Computed values

According to DD-PBE0 on HSE06 geometries, the Ge–Se complex (Ge_Si–Se_Si) in silicon-I (charge +1, spin 1/2, about C3v symmetry, nucleus: Si with 4 Si at 2.35 to 2.36 Å, 5.78 Å from the atom with the most spin, mean of 3 alike) (remark: probably depends on the cell's size) has a net spin on the atom (in its Voronoi cell) of 0.007 electrons.

At the r2SCAN ΔSCF on r2SCAN+rVV10 geometries level, a Zr atom (bonded to 4 O, and to O of the surface) of intact adsorbed Zr(OiPr)4 on hydroxylated α-cristobalite SiO₂(101) (single silanols, 4.9 OH/nm²) (coverage 0.61 per nm²) (remark: not checked against measurements; at best metastable, as a reacted form is lower; less sure for a transition metal in a compound) shows a core-level Zr 3d5/2 binding-energy shift (relative to Zr bonded to 4 O in gaseous Zr(OiPr)4) of -0.01 eV, an initial-state part of the Zr 3d5/2 shift (relative to Zr bonded to 4 O in gaseous Zr(OiPr)4) of 0.61 eV and a final-state (screening) part of the Zr 3d5/2 shift (relative to Zr bonded to 4 O in gaseous Zr(OiPr)4) of -0.62 eV.

According to r2SCAN on HSE06 geometries, Be on Si's site next to Ge on Si's site in 4H-SiC in P63mc (4H polytype, charge -1, spin 1/2, on the hexagonal site of Si and the hexagonal site of Si, about C1 symmetry, nucleus: C with 4 Si at 1.88 to 1.90 Å, 2.97 Å from the atom with the most spin, mean of 2 alike) has a net spin on the atom (in its Voronoi cell) of 0.038 electrons.

According to RPBE//rev-vdW-DF2, the reaction Al(CH₃)₂Cl* + ZrF₄* → Al(CH₃)₂ClF* + ZrF₃* on D0₂₃-structured ZrAl₃(110) with Al termination (remark: only an estimate, as no saddle converged; further bonds break past the saddle) has an activation barrier from the separately adsorbed reactants of 1.28 eV.